Computed values

[r2SCAN ΔSCF on r2SCAN+rVV10 geometries] pristine tungsten (110) substrate, surface W atom (bonded to H and 10 W; level with the adsorbate-free surface's top heavy atom; one of 2 alike) beside reacted SiHMe3 (split into C3H9Si (on W) and H (on W)), surface coverage 0.88 nm⁻² (remark: its lab check passed, but had no case like this; other products may be lower): W 4f7/2 core-level binding energy relative to EF (calibrated against one experimental peak) = 31.20 eV, ΔBE(W 4f7/2) vs. the substrate peak = -0.19 eV, initial-state component of the W 4f7/2 binding energy shift with respect to the substrate line = -0.02 eV, W 4f7/2 XPS shift due to final-state effects, measured from the substrate's own peak = -0.17 eV